| Compound | Symmetry | Theory | Mean atomic volume [Å³/atom] |
|---|---|---|---|
| NdSi3O | P-3m1, No. 164 | r²SCAN+rVV10 | 19.5 |
| Ti2IrCuGe2 | I-42d, No. 122 | DFT-HSE06 | 16.4 |
| SrSe3 | P-4 | r²SCAN+rVV10 | 25.7 |
| NaCaIn4N4 | P2/m, No. 10 | r²SCAN+rVV10 | 16.2 |
| Cs2CdSnTe4 | I-42m, No. 121 | r²SCAN+rVV10 | 38.8 |
| nitryl hexafluoroantimonate | Cmmm, No. 65 | rev-vdW-DF2 | 14.1 |
| beryllium chromite | Fd-3m, No. 227 | r²SCAN+U | 8.9 |
| Bi7Ga2O11 | Aem2 | r²SCAN+rVV10 | 16.7 |
| Mg3AlHfTi3N8 | R-3m, No. 166 | DFT-r2SCAN | 9.8 |
| Mg4Ti3O10 | P-1 | DFT-r2SCAN | 10.2 |
| HfNb6Mo5 | P3m1, No. 156 | DFT-r2SCAN | 17.1 |
| Ta2WRu | Fm-3m | DFT-r2SCAN | 16.2 |
| MgTiB4 | P6/mmm, No. 191 | DFT-r2SCAN | 9.0 |
| YCoAl5 | P4/mmm, No. 123 | DFT-r2SCAN | 17.0 |
| Ra2Ba4Er3Pa3O18 | C2/m, No. 12 | r²SCAN+rVV10 | 16.6 |
| Sn4Sb2Te | R-3m, No. 166 | DFT-r2SCAN | 30.4 |
| Ta2Cr4Si5 | Ibam, No. 72 | DFT-r2SCAN | 13.0 |
| ordered Rb0.5K0.5Au2 | F-43m, No. 216 | DFT-r2SCAN | 23.2 |
| ScWB3 | Cmcm, No. 63 | DFT-r2SCAN | 9.9 |
| CaPt2AuB | P4/nmm, No. 129 | DFT-r2SCAN | 16.3 |
| KCuAl2Te4 | I-4, No. 82 | r²SCAN+rVV10 | 31.3 |
| TaNb2VIr4Ge4 | I-42m, No. 121 | DFT-r2SCAN | 17.5 |
| ferrous dithionate | P-1, No. 2 | r²SCAN+U | 14.4 |
| NaLaCo4P4 | P4/mmm, No. 123 | DFT-r2SCAN | 14.7 |